Calculated properties

| Formula | Symmetry | Case | Method | Remark | Result |
|---|---|---|---|---|---|
| Al$_2$TaHf$_3$C$_2$ | P3m1 | neutral interstitial C (C$_{\mathrm{i}}$), 32 atoms per supercell | DFT-HSE06 | - | N(E) within ~0.4 eV of E$_F$ 0.259 states/eV per atom |
| SrMg2AuGa | I4mm | (100) surface, 6.6 Å film | TM | doubtful: it includes the strain energy of another functional's geometry | γ$_{surf}$ 0.97 J m-2 |
| InAu$_2$Ba | R-3m | neutral interstitial In (In$_{\mathrm{i}}$), 32-atom supercell, referenced to the pure elements | vdW-DF-cx | doubtful: it includes the strain energy of another functional's geometry | defect formation energy 0.04 eV |
| GaMnGe | P4/nmm | Pb dopant on a Ga site (PbGa), 1 out of 8 | DFT-HSE06 | - | ΔE$_{sub}$ 0.98 eV |
| EuCrO3 | Pnma | (100) surface, 8.1 Å film | CHGNet 0.3.0 (machine-learned potential) | not the ground state | γ$_{surf}$ 0.85 J m-2 |
| InZr$_3$N | Cmcm | P dopant on a N site (PN), 1 out of 6 | DFT-r2SCAN | - | ΔE$_{sub}$ 1.40 eV |
| InNiBi | F-43m | (110) surface, 11.2 Å film | optPBE-vdW | doubtful: it includes the strain energy of another functional's geometry | γ$_{surf}$ 0.57 J m-2 |
| NbSiSb | P4/nmm | - | AM05 | - | N(E) within ~0.2 eV of E$_F$ 0.184 states/eV per atom |
| GaCuY$_2$ (110) | P4/mmm | t$_{film}$ = 9.7 Å | DFT (LDA) | - | E$_{vac}$ − E$_F$ 3.64 eV |
| Pd$_4$Cu$_4$Fe | I4/mmm | - | SevenNet-0 (machine-learned potential) | - | atomic volume 13.4 A^3/atom |
| MnHfO$_4$ (010) | P2/c | t$_{film}$ = 15.4 Å | HISS | not the ground state | ionization potential 9.33 eV |
| Pt$_2$Co | I4/mmm | - | MEAM (force field) | - | atomic volume 14.0 A^3/atom |